rev-vdW-DF2 run on rhodium(ethylcyclopentadienyl)(cyclo-CH2CH2CHCHCH2CHCHCH) adsorbate on the Rh(100) surface (remark: a bond is so stretched that an adsorbate may be little more than its pieces) finished: shortest Rh_ads–Rh_surf distance = 2.59 angstrom, d(C_ads–Rh_surf), shortest = 2.11 angstrom, d(H_ads–Rh_surf), shortest = 1.85 angstrom, length of the longest C-C bond within the adsorbed species = 1.54 angstrom, intramolecular Rh–H bond length of the adsorbed species = 1.96 angstrom, longest C–H bond in the adsorbed species = 1.17 angstrom